Computed values

LDA predicts that a Si atom occupying a C lattice site in zeta-Fe2N-type W2C (1/8 substitution) has a density of electronic states g(E) within roughly 0.4 eV on either side of the Fermi level of 0.510 states/eV per atom.

PBEsol gives KPrS2 (space group R-3m) a density of electronic states g(E) within roughly 0.4 eV on either side of the Fermi level of 1.377 states/eV per atom, a near-EF spin polarization of 99.98 % and a maximum local spin moment of 1.977 μ_B.

optB88-vdW gives a neutral Ta vacancy in TaTi5C4Si2 (space group P-3m1) (48-atom cell) a density of electronic states g(E) within roughly 0.4 eV on either side of the Fermi level of 0.315 states/eV per atom.

r2SCAN+rVV10 predicts that a Mo atom occupying a Nb lattice site in CrTi2NbN4 (space group P2/m) (1/4 substitution) has a density of electronic states g(E) within roughly 0.4 eV on either side of the Fermi level of 0.423 states/eV per atom, a near-EF spin polarization of 3.11 %, a total spin moment ms of the cell of 9.314 μ_B and a maximum local spin moment of 2.333 μ_B.

N12 predicts that Lu2Cu2O5 (space group C2/m) has a density of electronic states g(E) within roughly 0.4 eV on either side of the Fermi level of 0.241 states/eV per atom.

HSE06 gives V3AlC2 (space group P6_3/mmc) a density of electronic states g(E) within roughly 0.4 eV on either side of the Fermi level of 0.357 states/eV per atom.

OFR2 gives a Co atom occupying a Si lattice site in BaZnAlSi2 (space group I-4m2) (25% Co doping) a density of electronic states g(E) within roughly 0.4 eV on either side of the Fermi level of 0.465 states/eV per atom.

r2SCAN predicts that a Te atom occupying an As lattice site (site 3 of 3) in Al5BN3As3 (space group P3m1) (1/12 substitution) has a density of electronic states g(E) within roughly 0.4 eV on either side of the Fermi level of 0.107 states/eV per atom.